Calculated properties

| Crystal | System | Functional | Remark | Result |
|---|---|---|---|---|
| Heusler Ru<sub>2</sub>NbAl | - | r²SCAN + Boltzmann transport with electron-phonon scattering | this method missed its lab check; its Fermi surface is small, so slight doping could change this greatly; it has a gap, or nearly one, in some functional, so may be no metal | resistivity due to electron-phonon scattering at 295 K 48.9 μΩ-cm; λ<sub>mfp</sub> at 295 K, from ρλ/ρ<sub>e</sub>-ph 45.5 nm |
| α-BaAl<sub>2</sub>Ge<sub>2</sub> | r2SCAN-relaxed structure, b < a < c | LAK | its Fermi surface is small, so slight doping could change this greatly | ρλ along the a axis at constant λ 516 ×10⁻¹⁶ Ω m²; (ρ₀λ)_b, constant mean free path 240 ×10⁻¹⁶ Ω m²; ρλ along the c axis at constant λ 1020 ×10⁻¹⁶ Ω m²; product of bulk resistivity and electron mean free path ρ<sub>0λ</sub> (constant λ, conductivity averaged over directions) 423 ×10⁻¹⁶ Ω m² |